Computed values

| Formula | Symmetry | Functional | Mean atomic volume [Å³/atom] |
|---|---|---|---|
| Pb6Si3C | I-4m2 | r²SCAN | 28 |
| Fe6Pt5Ni | Immm | EAM (force field) | 12 |